{"formula": "lanthanum replacing Hf at the (110) twin boundary in monoclinic HfO2", "case": "replacing Hf 1.8 Å from the boundary plane, charge state of -1, 1.15 nm² of boundary per solute", "xc": "r²SCAN", "remark": "not checked against measurements; no finite-size charge correction", "E_seg vs. substitutional solute in bulk HfO2 (E_seg < 0: segregation favored) [eV]": -0.52}